DFT results

Within rev-vdW-DF2//r2SCAN+rVV10, the etch step (*Si)2(*SiH)SiH + H2O(g) → (*Si)(*SiH)SiH(OH) + *SiH (H2O breaking the Si-Si back bond) on (2×1) Si(100) with H on every dimer atom, one each (1.18 nm² supercell) (remark: r2SCAN+rVV10 missed its lab check on barriers) is found to have an intrinsic activation energy (relative to the adsorbed reactant) of 1.50 eV, an energy of the TS referenced to the separated reactants of 1.29 eV, a transition-state energy relative to the final state, ETS − EFS of 1.30 eV and a highest overall barrier between any state and a later state on the energy profile of 1.50 eV. The reaction O-H* + SiH2I2 → O-SiHI2* + H2 on amorphous SiO2 with 4.1 OH/nm² (surface cell area 1.45 nm²) was studied in rev-vdW-DF2//r2SCAN+rVV10 (remark: r2SCAN+rVV10 missed its lab check on barriers; one patch of a glass that a learned potential made; the slab has a lower form), where its Ea from the adsorbed state equals 1.37 eV and its transition-state energy referenced to the reactants at infinite separation equals 0.70 eV.